We ran DFT (PBE) on InAlAsP (Pmm2) (+2% uniaxial strain along [100]) and found that its calculated minimum vertical band gap is 0.932 eV.
We ran rev-vdW-DF2 on BaAl2HfO6 (P4/mmm) and found that its calculated minimum vertical band gap is 2.558 eV.
We ran r²SCAN0 on Li3P (Fm-3m) and found that its calculated minimum vertical band gap is 5.331 eV.
When Sc2GaAlO6 (Cm) (at 5 GPa) is calculated with PBE0, the calculated minimum vertical band gap is 6.392 eV.